{"formula": "bare (001) surface of C54-TiSi2", "case": "surface Ti atom (bonded to 8 Si, and to N of the adsorbate; level with the adsorbate-free surface's top heavy atom) beside intact adsorbed pyridine, surface coverage 0.64 nm⁻²", "xc": "RPBE ΔSCF on r2SCAN+rVV10 geometries", "remark": "its lab check passed, but had no case like this; the thin slab distorts; the surface is metastable, as it has a lower form", "ΔBE(Ti 2p3/2) vs. the substrate peak [eV]": 0.55}
{"formula": "bare TiN(100)", "case": "surface Ti atom (bonded to 5 N, and to F of the adsorbate; 0.1 Å above the adsorbate-free surface's top heavy atom; one of 2 alike) beside reacted octafluorocyclobutane (split into C4F6 (on Ti) and 2 × F (on Ti)), coverage 0.86 per nm²", "xc": "r2SCAN ΔSCF on r2SCAN+rVV10 geometries", "remark": "its lab check passed, but had no case like this; other products may be lower", "ΔBE(Ti 2p3/2) vs. the substrate peak [eV]": 0.83, "initial-state part of BE(Ti 2p3/2) − BE(substrate Ti 2p3/2) [eV]": 0.80, "final-state term of ΔEB(Ti 2p3/2) relative to the substrate peak [eV]": 0.03}